lithium manganese germanide LiMn₆Ge₆ [P6/mmm, hexagonal]
functional: PBE
V/N: 14 Å^3/atom